Simulation summary

## thermal ALD of Ru on Ru(0001) from RuOF4, then CH3OH, doses: 10 Pa for 2 s then 100 Pa for 10 s, with 5 s purges
a mean-field microkinetic model on r2SCAN+rVV10//rev-vdW-DF2 (worse than guessing on published processes) results
remark: this model missed its lab check; self-limited growth; may be a numerical spike; the outcome rests on a by-product's vapour pressure, which is very unsure
net growth per cycle of ruthenium at a deposition temperature of 200 °C: 2.4 atoms/nm²